HSEsol gives Cu<sub>8</sub>Mg<sub>4</sub>Ge<sub>4</sub>SbTe<sub>15</sub> (space group Cm) a calculated band gap E<sub>g</sub> of 0.00 eV.